First-principles data

formula & symmetry & theory & remark & result \\
\hline
Cr3Ti(PO4)6 & P1, no. 1 & r2SCAN+U & - & C24 5.9 GPa; C25 -6.6 GPa; C26 -1.5 GPa; C34 2.9 GPa; C35 -2.4 GPa; C36 2.2 GPa \\
Ni-Pt compound Ni5Pt3 & P4/mmm, no. 123 & r2SCAN & - & real dielectric function ε1(633 nm) -16; imaginary dielectric function ε2(633 nm) 20 \\
radium copper osmium oxide (RaCuOsO5) & C2/c, no. 15 & r2SCAN+U & - & volume 14.2 Å³ per atom \\
tin vanadium selenide (SnVSe2) & P-6m2, no. 187 & r2SCAN & - & density of states at the Fermi energy 0.35 per eV per atom \\
magnesium nickel boride (MgNi4B4) & P4_2/n, no. 86 & r2SCAN & - & average net Bader charge per Mg atom 1.67 e; average net Bader charge per Ni atom -0.02 e; average net Bader charge per B atom -0.39 e \\
Au3SiBi & Imma, no. 74 & r2SCAN & - & Bader volume averaged over Au sites 22.5 Å3; Bader volume averaged over Si sites 12.4 Å3; Bader volume averaged over Bi sites 25.4 Å3 \\
Sc2GeAs & Cmcm, no. 63 & r2SCAN & - & imaginary part of the interband dielectric function at 0.5 eV 20; imaginary part of the interband dielectric function at 0.75 eV 18; imaginary part of the interband dielectric function at 1 eV 16; imaginary part of the interband dielectric function at 1.25 eV 15; imaginary part of the interband dielectric function at 1.5 eV 16; imaginary part of the interband dielectric function at 2 eV 13 \\
potassium osmium oxide (K4OsO4) & C2/m, no. 12 & r2SCAN & - & C46 1.8 GPa \\
LiNdGe & P-62m & HSE06 & 4f levels left out & computed electronic band gap 0.00 eV \\
iron gallium germanide (Fe6GaGe) & P-6m2, no. 187 & r2SCAN & - & Ga local moment -0.15 μ_B; Ge local moment -0.13 μ_B \\
La2Co2Ni15 & R-3m & r2SCAN & - & worst-axis resistivity scaling figure of merit ρ0 × λ 17.5 ×10⁻¹⁶ Ω m²; current spin polarisation P 54 % \\
Mg-Co-Ga compound MgCoGa2 & P2_1/c, no. 14 & r2SCAN & - & worst-axis resistivity scaling figure of merit ρ0 × λ 168 ×10⁻¹⁶ Ω m² \\
sodium zinc oxide (Na11Zn2O8) & Pmm2, no. 25 & r2SCAN & - & worst-axis resistivity scaling figure of merit ρ0 × λ 369 ×10⁻¹⁶ Ω m²; current spin polarisation P -99 % \\
Cs2TlVI6 & C2/m & r2SCAN+U+rVV10 shifted to the HSE06 gap & - & long-wavelength refractive index 2.15; ε∞ 4.63; real refractive index (589 nm) 2.31; long-wavelength birefringence 0.038; Δn(589 nm) 0.154; optical absorption edge at 1 μm⁻¹ (direct transitions only) 1.86 eV \\
Sc-Mg compound Sc3Mg & Immm, no. 71 & r2SCAN & - & colour parameter L* 81; a* coordinate in CIELAB color space -3; CIELAB yellow-blue coordinate b* 8; colour coordinate C* (CIELAB) 9 \\
Mn-Zn compound MnZn5 & Cm, no. 8 & r2SCAN & metallic, and in good metals electrons carry most of the heat & bulk/shear modulus ratio 2.25; longitudinal elastic wave velocity (vl) 4.36 km s⁻¹; transverse speed of sound 2.30 km s⁻¹; mean sound velocity vm 2.57 km s⁻¹; Debye temperature θD 317 K; κ_min 0.85 W/(m·K) \\